DFT results

M06-SX run on Cd3HgZn6S10 (space group Pm) (remark: doubtful: it includes the strain energy of another functional's geometry) finished: energy relative to the composition-weighted average of Hg₂Zn₃S₅ and Cd₂Zn₃S₅ in their R3m forms = -0.318 meV per atom
SevenNet-l3i5 (machine-learned potential) run on Zn₆Hg₃CdS₁₀ (space group Pm) finished: energy relative to the composition-weighted average of Hg₂Zn₃S₅ and Cd₂Zn₃S₅ in their R3m forms = 0.406 meV per atom